[PBE] NaTl-type ZnLi (Fd-3m): average DOS within approximately ±0.2 eV of the Fermi level = 0.301 states/eV per atom, average electron speed at the Fermi level = 10.26 10⁵ m/s
[PBE] tetragonal Au2Mn (I4/mmm), (001) slab, 12.9 Å thick film: calculated bandgap energy = 0.00 eV
[revPBE] Si7C (P-43m): average DOS within approximately ±0.4 eV of the Fermi level = 0.077 states/eV per atom, mixing enthalpy (reference states: C and Si, both in space group Fd-3m) = 178.0 meV per atom
[MEAM (force field)] NiFe (Pmmn), (100) surface, 5.0 Å film: surface energy per unit area = 2.20 J m-2
[PBE] monoclinic GaAlFeMnF10 (Cm): modulus of rigidity (Hill average) = 37.02 GPa, Young's modulus (Voigt–Reuss–Hill average) = 97.83 GPa, highest Γ-point phonon frequency of the simulation cell = 654.0 cm⁻¹, maximum local spin moment = 4.081 μ_B, enthalpy of mixing ΔH_mix from the C2/m end members MnFeGa2F10 and MnFeAl2F10 = 3.674 meV per atom
[PBEsol] InGa3S4 (Pm): polycrystalline longitudinal sound velocity = 3.806 km/s, polycrystalline shear wave velocity = 2.337 km/s, elastic Debye temperature θD = 279.5 K
[LDA] Mn4Co3IrSi4 (Pm): density ρ = 8.479 g/cm³, mean nearest-neighbor separation = 2.280 Å, lattice parameter along the a axis = 5.568 Å, lattice parameter b = 3.615 Å, lattice constant c = 6.822 Å, angle β between the conventional lattice vectors a and c = 90.65 °
[PBEsol0] Al4TeSe2S (P3m1), As substituting for Se (site 2 of 2), 1 in 8 (remark: doubtful): calculated maximum bandgap in the neighbourhood of the Fermi energy = 1.073 eV, net μ_spin per cell = 0.500 μ_B, maximum local spin moment = 0.131 μ_B